First-principles data

- InGaV2O8 [C2/m, No. 12]: SCAN+rVV10 energy of mixing from InVO4 and GaVO4 in the Cmcm structure -1.874 meV/atom